PBEsol run on Sr2HfTiO6 in I4/m, +1.6% biaxial strain in the (110) plane finished: unit-cell edge length c = 8.171 angstrom, mass per unit volume = 6.403 g/cm³, nearest-neighbor distance averaged over all atoms = 2.110 angstrom, shortest Hf nearest-neighbour distance = 2.049 angstrom, first-shell Hf bond distance (max.) = 2.084 angstrom, strain perpendicular to the (110) plane = -0.875 %
PBE run on TaW2Nb2 in I4/mmm finished: V/N = 17.2 Å^3/atom
PBE run on tetragonal ordered BaZr0.5Hf0.5O3 in P4/mmm, #123, using the Ba2ZrTiO6 cell parameters finished: CBM effective mass = 0.47 m_e
PBEsol run on Pb5S3Te2 in R-3m, +1.6% biaxial strain in the (0001) plane finished: CBM effective mass = 0.12 m_e
MACE-MPA-0 (machine-learned potential) run on rhombohedral ordered CoSi0.25Ge0.75 in R3, #146 finished: shear modulus (VRH average) = 90.38 GPa, modulus of elasticity (Hill average) = 232.4 GPa, single-crystal elastic constant C11 = 309.1 GPa, single-crystal elastic constant C12 = 125.7 GPa, single-crystal elastic constant C13 = 108.8 GPa, single-crystal elastic constant C33 = 324.1 GPa
PBE+D3(BJ) run on triclinic ReSSe in P-1, #2, +2% equibiaxial strain in (001), other strain components zero finished: direction-averaged hole mass mh (harmonic mean) = 0.791 m_e, strain energy Es = 13.21 meV atom⁻¹, average in-plane stress (σxx + σyy)/2 (tensile > 0) = 5.401 GPa
r²SCAN run on tetragonal CoNi3Si8 in P4/mmm, #123 finished: near-Fermi-level density of states (DOS, window half-width ≈ 0.4 eV) = 0.149 states/eV per atom
PBE+U run on Eu3Ni3Sb4 in I-43d finished: largest single-site spin moment (m_max) = 6.700 Bohr magnetons